DFT results

r2SCAN shifted to the HSE06 gap gives Ba<sub>3</sub>SnGe<sub>2</sub>O<sub>8</sub> [No. 164] a photon energy hν at the 1 per micron onset of direct absorption of 3.96 eV, a calculated onset energy in excess of the band gap E<sub>g</sub> of 0.49 eV, a photon energy hν at the 10 per micron onset of direct absorption of 3.96 eV, a linear absorption coefficient (direct transitions, 589 nm) of 0.00 per μm and a limiting efficiency of a 0.5-micrometre-thick solar cell based on the direct absorption spectrum of 0.0 %.
r2SCAN+rVV10 shifted to the HSE06 gap predicts that C<sub>3</sub>H<sub>3</sub>InO<sub>6</sub> (indium formate) [No. 173] has a photon energy hν at the 1 per micron onset of direct absorption of 6.91 eV, a calculated onset energy in excess of the band gap E<sub>g</sub> of 0.11 eV, a photon energy hν at the 10 per micron onset of direct absorption of 7.19 eV, a linear absorption coefficient (direct transitions, 589 nm) of 0.00 per μm and a limiting efficiency of a 0.5-micrometre-thick solar cell based on the direct absorption spectrum of 0.0 %.